Computed values

crystal & symmetry & system & theory & specific surface energy [J/m2] \\
\hline
AgCuAl & Imm2 & (100) slab, 4.5 Å film & DFT (PBEsol) & 1.5 \\